compound	space group	case	theory	remark	substitution energy E_sub [eV]
wurtz-stannite Cu2CdSiS4	-	Sn_Cu, substitution level 1/8	r2SCAN	doubtful: the cells may be in different spin or electronic states, so their differences needn't come from the stated change	2.82
Sc2Se3	C2/m	I substituting for Se (site 1 of 2), 1 in 18	WC	doubtful: it includes the strain energy of another functional's geometry	0.40
intermetallic MgPd2Ga	No. 194	Ge_Ga, substitution level 1/8	PET-OMAD-S (machine-learned potential)	-	0.13
B1 magnesium selenide	-	Si_Se, substitution level 1/27	PET-OMat-S (machine-learned potential)	-	4.66
intermetallic LaYBi	No. 139	Sr_La, substitution level 1/10	r2SCAN	-	0.64
NaBa3Ru2O9	P-3m1	Sr substituting for Ba (site 1 of 2), 1 in 6	PET-OMAD-S (machine-learned potential)	-	0.08
ordered W0.25Mo0.75Se1.5Te0.5	No. 8	As_Se (site 1 of 3), substitution level 1/12	vdW-DF3-opt1	-	1.33
L12 CrPt3	-	In_Cr, substitution level 1/8	PBEsol	-	-0.31
intermetallic Mo3Ni	No. 223	Ta_Mo, substitution level 1/24	PBEsol	-	-0.16
Al6PAs4Sb	No. 6	Ge_Sb, substitution level 1/4	r2SCAN+D3(BJ)-ATM+SOC	doubtful: it includes the strain energy of another functional's geometry	0.80
tantalum boride Ta3B4	No. 71	Bi_Ta (7-fold site), substitution level 1/15	vdW-DF3-opt1	doubtful: it includes the strain energy of another functional's geometry	7.41
intermetallic TaIr	No. 51	Mg_Ir (site 1 of 2), substitution level 1/12	LDA	doubtful: it includes the strain energy of another functional's geometry	2.19
intermetallic NbIr2Rh	No. 123	Mo_Nb, substitution level 1/8	r2SCAN	-	1.48
SrN (strontium mononitride)	No. 12	O_N (6-fold site), substitution level 1/16	PBEsol	-	-4.41
ordered Li2S0.5Se0.5	No. 123	P_S, substitution level 1/4	r2SCAN	-	3.49
BaNb2O6 (barium metaniobate)	No. 55	Re_Nb, substitution level 1/8	r2SCAN	doubtful	5.17